Computed values

transition-state theory on RPBE with r2SCAN+rVV10's prefactor run on single Co adatom on a single pseudomorphic layer of Au on Ru(0001) (remark: not checked against measurements; the added element's arrangement is assumed; only a scale, as the barrier is under 3 kT) finished: rate per path of hopping in the easiest direction (250 °C) = 2e+11 s⁻¹, rate per path of hopping in the easiest direction (400 °C) = 3.5e+11 s⁻¹
transition-state theory on HSE06//r2SCAN+rVV10 run on a single Au adatom on monolayer MoS2 (remark: the same calculation in r2SCAN+rVV10 missed its lab check on barriers; the prefactor is assumed, and may be tenfold off; only a scale, as the barrier is under 3 kT) finished: rate per path of hopping in the easiest direction (25 °C) = 4.1e+11 s⁻¹, rate per path of hopping in the easiest direction (100 °C) = 8.8e+11 s⁻¹, rate per path of hopping in the easiest direction (250 °C) = 2.3e+12 s⁻¹, rate per path of hopping in the easiest direction (400 °C) = 4.2e+12 s⁻¹